DFT results

1. t-Hf0.5Zr0.5O2 (001) slab in vacuum (P42/nmc, 6 cation layers), indices defined for lattice constants 3.6, 3.6, 5.2 Å, hafnium and zirconium occupying alternate planes, double-sided adsorption with 2 HCl per side in a 26 Å² cell: PBEsol on r²SCAN+rVV10 geometries (remark: not checked against measurements; the bare film is only metastable) mean HCl uptake energy per molecule, relative to the adsorbate-free film (negative if downhill) -1.271 eV
2. substrate-free ZrO2 film 6 cation layers thick, cut parallel to the (100) plane of the antipolar Pbca crystal, Miller indices referred to a 10.1 × 5.3 × 5.1 Å cell, NH substituted for O, 1 per 27 Å² surface cell on each side: HSE06 on r²SCAN+rVV10 geometries (remark: not checked against measurements; the bare film is only metastable) formation energy per NH replacing one O of the pristine slab, using NH3 and producing H2O (negative if favorable) 1.204 eV